First-principles data

r2SCAN gives a Zn atom (bonded to 4 O; 3.88 Å from the defect) at an O vacancy (charge +2; the missing O was bonded to 3 In and 1 Zn; nearest metals In at 2.0 Å, In at 2.2 Å, In at 2.6 Å, Zn at 2.8 Å and Zn at 2.9 Å) in amorphous In-Zn oxide (In:Zn = 1:3) (remark: not checked against measurements; a learned potential made the glass; includes a lasting rearrangement of the glass; without the cell's charged background, about 0.2 eV higher per unit of positive charge; with the core hole its sign may differ) an initial-state zinc 1s core-electron binding energy minus its mean value in the film without defects of -0.02 eV and a Zn 1s binding energy shift in the initial-state approximation, relative to the same atom without the defect of -0.11 eV. r2SCAN gives a Zn atom (bonded to 4 O; 2.90 Å from the defect) at an O vacancy (charge +2; the missing O was bonded to 1 In and 2 Ga; nearest metals Ga at 1.9 Å, Ga at 2.2 Å, In at 2.3 Å, Zn at 2.8 Å and Zn at 2.9 Å) in amorphous InGaZnO4 (remark: not checked against measurements; a learned potential made the glass; without the cell's charged background, about 0.2 eV higher per unit of positive charge; with the core hole its sign may differ) an initial-state zinc 1s core-electron binding energy minus its mean value in the film without defects of 0.34 eV and a Zn 1s binding energy shift in the initial-state approximation, relative to the same atom without the defect of 0.29 eV. r2SCAN gives a Zn atom (bonded to 4 O; 2.46 Å from the defect) at an O vacancy holding one H (charge +1; as H on metal; the missing O was bonded to 2 In and 2 Zn; nearest metals In at 1.9 Å, Zn at 2.5 Å, In at 2.6 Å, Zn at 3.0 Å and Zn at 3.4 Å) in amorphous In-Ga-Zn-O (In:Ga:Zn = 1:1:2) (remark: not checked against measurements; a learned potential made the glass; without the cell's charged background, about 0.2 eV higher per unit of positive charge; with the core hole its sign may differ) an initial-state zinc 1s core-electron binding energy minus its mean value in the film without defects of 0.21 eV and a Zn 1s binding energy shift in the initial-state approximation, relative to the same atom without the defect of 0.20 eV. r2SCAN gives a Zn atom (neighbours O at 1.94, 1.99 and 2.01 Å; H at 1.69 Å; nearest metal Zn at 2.59 Å; 1.69 Å from the defect) at interstitial H (charge -1; as H on metal; nearest metals Zn at 1.7 Å, Zn at 1.7 Å, Zn at 2.6 Å, Ga at 2.6 Å and Zn at 3.4 Å) in amorphous Ga-Zn-O with Ga:Zn = 1:2 (remark: not checked against measurements; a learned potential made the glass; usually not the lowest form at this charge; without the cell's charged background, about 0.2 eV higher per unit of positive charge; with the core hole its sign may differ) an initial-state zinc 1s core-electron binding energy minus its mean value in the film without defects of -0.04 eV and a Zn 1s binding energy shift in the initial-state approximation, relative to the same atom without the defect of -0.08 eV. r2SCAN gives a Zn atom (bonded to 4 O; 3.72 Å from the defect) at interstitial H (charge +1; as a hydroxyl; nearest metals Zn at 2.4 Å, Zn at 2.4 Å, In at 2.7 Å, In at 2.8 Å and In at 2.8 Å) in amorphous In-Ga-Zn-O (In:Ga:Zn = 2:1:3) (remark: not checked against measurements; a learned potential made the glass; without the cell's charged background, about 0.2 eV higher per unit of positive charge; with the core hole its sign may differ) an initial-state zinc 1s core-electron binding energy minus its mean value in the film without defects of 0.22 eV and a Zn 1s binding energy shift in the initial-state approximation, relative to the same atom without the defect of 0.10 eV. r2SCAN gives a Zn atom (bonded to 4 O; 3.82 Å from the defect) at interstitial H (charge -1; as a hydroxyl; nearest metals Zn at 2.2 Å, Zn at 2.4 Å, Zn at 2.4 Å, Ga at 2.6 Å and In at 2.9 Å) in amorphous In-Ga-Zn-O (In:Ga:Zn = 1:1:4) (remark: not checked against measurements; a learned potential made the glass; it may ionize in a larger cell; metals trap two of the electrons, and in HSE06 such forms are almost never as stable as charge +1; without the cell's charged background, about 0.2 eV higher per unit of positive charge; with the core hole its sign may differ) an initial-state zinc 1s core-electron binding energy minus its mean value in the film without defects of -0.14 eV and a Zn 1s binding energy shift in the initial-state approximation, relative to the same atom without the defect of 0.04 eV. r2SCAN predicts that a Zn atom (bonded to 4 O; 3.45 Å from the defect) at an O vacancy (charge +2; the missing O was bonded to 2 Ga and 1 Zn; nearest metals Zn at 1.6 Å, Ga at 2.4 Å, Ga at 2.7 Å, Zn at 3.5 Å and Ga at 3.5 Å) in amorphous In-Ga-Zn-O (In:Ga:Zn = 2:3:1) (remark: not checked against measurements; a learned potential made the glass; without the cell's charged background, about 0.2 eV higher per unit of positive charge; with the core hole its sign may differ) has an initial-state zinc 1s core-electron binding energy minus its mean value in the film without defects of 0.11 eV and a Zn 1s binding energy shift in the initial-state approximation, relative to the same atom without the defect of 0.00 eV. r2SCAN gives a Zn atom (neighbours O at 1.89, 2.00, 2.01 and 2.13 Å; nearest metal Zn at 2.99 Å; 3.56 Å from the defect) at interstitial H (charge +1; as a hydroxyl; nearest metals Ga at 2.3 Å, Zn at 2.5 Å, In at 2.5 Å, Ga at 2.6 Å and Zn at 2.9 Å) in amorphous In-Ga-Zn-O (In:Ga:Zn = 2:1:2) (remark: not checked against measurements; a learned potential made the glass; without the cell's charged background, about 0.2 eV higher per unit of positive charge; with the core hole its sign may differ) an initial-state zinc 1s core-electron binding energy minus its mean value in the film without defects of 0.17 eV and a Zn 1s binding energy shift in the initial-state approximation, relative to the same atom without the defect of 0.32 eV.